Computed values

## Ga<sub>3</sub>Ca in Pm-3m, no. 221
PET-OMat-S (machine-learned potential) results
aggregate compressional wave velocity V<sub>P</sub>: 3.775 km/s
polycrystalline transverse sound velocity: 2.219 km/s
elastic Debye temperature θ<sub>D</sub>: 266.9 K

## L21 InCu<sub>2</sub>Lu
PBEsol results
electronic density of states near the Fermi level (within about 0.2 eV): 0.335 states/eV per atom
Fermi-surface average of v<sub>F</sub>: 7.146 10⁵ m/s
direction-averaged Drude plasma frequency: 5.310 eV
bulk resistivity × MFP, directional mean: 13.09 10⁻¹⁶ Ω m²

## calcium trisulfide (CaS<sub>3</sub>) in P-42<sub>1</sub>m, no. 113
r2SCAN results
direction-averaged hole mass m<sub>h</sub> (harmonic mean): 1.373 m₀
Γ-point frequency of the computational cell's topmost phonon branch: 467.4 cm-1

## Sn<sub>2</sub>Cu<sub>2</sub>Ca in C2/m, no. 12, lattice parameters set to SrCu<sub>2</sub>Sn<sub>2</sub> values
PBEsol results
remark: without LO-TO splitting
top zone-centre optical mode: 207 cm-1